When Rh3Zr7 [P63mc] is calculated with r2SCAN meta-GGA, the majority-minus-minority spin polarisation of the current is 0.0 %, the min. plasma freq. over all directions is 1.48 eV, the highest Drude plasma frequency along any direction is 1.85 eV, the resistivity scaling figure of merit ρ0 × λ is 28.1 10⁻¹⁶ Ω m², the ρ0λ along the optimal transport axis is 26.5 10⁻¹⁶ Ω m² and the highest ρλ among the transport axes is 32.1 10⁻¹⁶ Ω m².
When Ag2RbS4V [I-42m] is calculated with HSE06 hybrid DFT, the computed band gap is 0.57 eV.
When Br5Cl3TaTl [P-1] is calculated with r2SCAN meta-GGA, the electronic contribution to the dielectric constant is 4.69.
We ran r2SCAN meta-GGA on MgPtRhSc [P42/mmc] and found that its minimum over directions of the r2SCAN phonon-limited resistivity ρ at 300 K is 5.47 μΩ cm.
We ran r2SCAN meta-GGA on Sm2Bi2Si3O12 [I213] and found that its static relative permittivity is 14.8.
When Ir6Sn5B2 [P-62m] is calculated with r²SCAN+rVV10, the majority-minus-minority spin polarisation of the current is 0.0 %, the rms electron velocity at the Fermi level is 5.76 10⁵ m/s, the min. plasma freq. over all directions is 2.89 eV, the resistivity scaling figure of merit ρ0 × λ is 29.5 10⁻¹⁶ Ω m², the ρ0λ along the optimal transport axis is 20.8 10⁻¹⁶ Ω m² and the highest ρλ among the transport axes is 37.2 10⁻¹⁶ Ω m².
We ran HSE06 hybrid DFT on AcOPZn [P4/nmm] and found that its computed band gap is 1.25 eV.
We ran a calculation of effective masses (r²SCAN on HSE06's structure, without spin-orbit coupling) on ilmenite sodium antimonate and found that its mean hole effective mass mh* is 9.57 m₀, its electron density-of-states effective mass is 0.42 m₀, its m*e along the lightest axis is 0.37 m₀, its maximum directional electron effective mass is 0.57 m₀, its CB to CB+1 separation ΔE at the CBM k-point is 3.41 eV and its DOS effective mass md* for holes is 20.65 m₀.
When Cr3Ga5O12 [I213] is calculated with r²SCAN+U, the volumetric mass density is 5.79 g cm⁻³ and the E_hull (compound itself excluded from the hull) is 54 meV per atom.
We ran r2SCAN meta-GGA on Be2F4P2Sr3 [I4/mmm] and found that its E_hull (compound itself excluded from the hull) is 0 meV per atom.
When cesium metaarsenite (CsAsO2) [Cc] is calculated with HSE06 hybrid DFT, the computed band gap is 4.48 eV.
We ran r2SCAN meta-GGA on MnSiTc2 [Fm-3m] and found that its enthalpy of formation is -0.42 eV per atom.
We ran the Bethe-Salpeter equation (on r²SCAN's bands) on molybdomenite (lead selenite) and found that its lowest singlet exciton binding energy from the Bethe–Salpeter equation is 0.322 eV.
When Cl7Mg2Rb3 [I4/mmm] is calculated with r²SCAN+rVV10, the mean atomic volume is 26.6 Å³ per atom.
When Ba3GeMgN4 [Pnna] is calculated with HSE06 hybrid DFT, the computed smallest direct gap is 2.59 eV.
We ran r2SCAN meta-GGA on Au3LaPt2 [P6/mmm] and found that its total magnetic moment per atom is 0.00 μ_B/atom.
We ran GGA-PBE on LuZn2In2 [I4/mmm] and found that its mean atomic volume is 21.4 Å³ per atom.
When Zr2TaC3 [P-3m1] is calculated with r2SCAN meta-GGA, the volumetric mass density is 8.96 g cm⁻³, the E_hull (compound itself excluded from the hull) is 8 meV per atom, the energy of cohesion is 7.96 eV per atom and the density of states at the Fermi level is 0.23 per eV per atom.
We ran HSE06 hybrid DFT on GaSbO4 [P21212] and found that its computed band gap is 3.33 eV.
When MgZnSi2O6 [C2/c] is calculated with r2SCAN meta-GGA, the maximum eigenvalue of the hole effective-mass tensor is 11.75 m₀, the energy separation to the next band at the valence band maximum is 0.13 eV, the minimum interband spacing to the next-higher band over near-edge electron states is 2.36 eV, the minimum splitting between the top two valence bands near the VBM is 0.00 eV, the energy separation between the CBM and the opposite-spin conduction band edge is 0.00 eV and the splitting between the spin-up and spin-down valence band maxima is 0.00 eV.
When HgIn3 [Pm-3m] is calculated with r2SCAN meta-GGA, the mean atomic volume is 25.6 Å³ per atom.
When AuBaSbSn [Cmcm] is calculated with r²SCAN+rVV10, the volumetric mass density is 8.17 g cm⁻³, the energy of cohesion is 3.83 eV per atom and the density of states at the Fermi level is 0.369 per eV per atom.
When La3GaN [R-3c] is calculated with r2SCAN meta-GGA, the line resistivity at 8 nm linewidth and 300 K (square cross-section, r2SCAN) is 90.1 μΩ cm.
When HfO3Sn [R3m] is calculated with r2SCAN meta-GGA, the enthalpy of formation is -2.70 eV per atom.